First-principles data

Crystal & Symmetry & System & Functional & Result \\
\hline
Ni$_{3}$ZnO$_{4}$ & R$\bar{3}$m, rhombohedral & neutral O monovacancy (V$_\text{O}$) (next to 4 Ni and 2 Zn), calculated in a cell of 32 atoms & DFT (PBEsol) & average nearest-neighbor outward relaxation at the defect site -0.131 angstrom; maximum change in position of a host atom 0.228 angstrom \\
ordered HfSSe$_{0.5}$Te$_{0.5}$ & Pm, monoclinic & - & PBE+D3(BJ) & DOS within ~0.4 eV of E$_{F}$ 0.331 states/eV per atom \\